First-principles data

The (001) facet of RuN2 (Pnnm) (film thickness 5.3 Å) was studied in HSE06 (remark: doubtful), where its electron affinity equals 3.2 eV.